Computed values

At the DFT-PBEsol level, triclinic Ta₅NbC₂N (space group P1, no. 1) shows an electronic DOS in a window of about ±0.4 eV centered on the Fermi energy of 0.350 states/eV per atom.
When bulk AlSb (F-43m) is measured, the smallest direct gap is 2.21 eV (298 K). At the optB86b-vdW level, the zinc-blende AlSb(110) surface (17.5 Å thick layer) shows a theoretical direct gap Eg,dir of 1.237 eV.